[PET-OMat-S (machine-learned potential)] WZrSe2Te2 [P3m1], substitutional antimony impurity at the zirconium site, 1 in 4 (remark: doubtful: it includes the strain energy of another functional's geometry): substitution energy = 3.13 eV
[PBEsol] Ti2CN [I4_1/amd], substitutional phosphorus impurity at the nitrogen site, 1 in 8 (remark: doubtful: it includes the strain energy of another functional's geometry): substitution energy = 4.19 eV
[MACE-MPA-0 (machine-learned potential)] Zn2KBO3Cl2 [R32], substitutional sulfur impurity at the chlorine site, 1 in 8: substitution energy = 3.07 eV
[PBE] Sn3Ge2SiN8 [Pm], substitutional bismuth impurity at the tin site (site 3 of 3), 1 in 9: substitution energy = 2.51 eV